First-principles data

Task: estimate the r2SCAN+rVV10 result for the (0 1 0) surface plane of orthorhombic WInO4 (Cmmm) (14.1 Å thick film).
Answer: surface energy 1.02 J/m2

Q: What does DFT-r2SCAN give for orthorhombic MnCr2TaO8 (Cmmm) (remark: not the ground state)?
A: The electronic DOS in a window of about ±0.4 eV centered on the Fermi energy is 0.237 states/eV per atom, the spin polarization near EF is 99.98 % and the highest spin magnetic moment among all atomic sites is 2.764 μB.

Q: What does rSCAN give for KRbCoF6 (F-43m)?
A: The calculated band gap is 0.78 eV.

Q: What does TASK give for MgAu4CuAl2 (R-3m) (remark: doubtful)?
A: The electronic DOS in a window of about ±0.4 eV centered on the Fermi energy is 0.233 states/eV per atom.

Q: What does rev-vdW-DF2 give for the (1 0 0) surface plane of orthorhombic Pb2CdS3 (Imm2) (6.3 Å thick film) (remark: doubtful: it includes the strain energy of another functional's geometry)?
A: The surface energy is 0.71 J/m2.

Task: estimate the DFT-PBEsol result for an Os substitutional on U in cubic double perovskite Ba2UZnO6 (on 1 of 4 sublattice sites) (remark: doubtful).
Answer: highest spin magnetic moment among all atomic sites 0.799 μB

Q: What does DFT-HSE06 give for monoclinic ordered In0.25Al0.75P0.5As0.5 (Cm)?
A: The calculated band gap is 2.17 eV.

Task: estimate the vdW-DF2 result for the (10-10) surface plane of trigonal Ti2TaRu6Al3 (P-3m1) (3.7 Å thick film).
Answer: work function 4.60 eV

Q: What does PET-OMat-S (machine-learned potential) give for monoclinic Pt6Ni5Al (C2/m)?
A: The bulk modulus K is 210 GPa.

Q: What does DFT-PBEsol give for a Co substitutional on Fe in cubic Fe2AlGe (Fm-3m) (on 1 of 16 sublattice sites)?
A: The electronic DOS in a window of about ±0.4 eV centered on the Fermi energy is 0.825 states/eV per atom and the highest spin magnetic moment among all atomic sites is 0.000 μB.

Q: What does rVV10 give for a 2D slab of trigonal MnS2O6F2 (P-3) (1-layer-thick film)?
A: The highest spin magnetic moment among all atomic sites is 4.367 μB.

Task: estimate the DFT (LDA) result for the (0001) surface of Pt2NiCu9 (P-3m1) (6.3 Å film).
Answer: electronic DOS in a window of about ±0.2 eV centered on the Fermi energy 0.468 states/eV per atom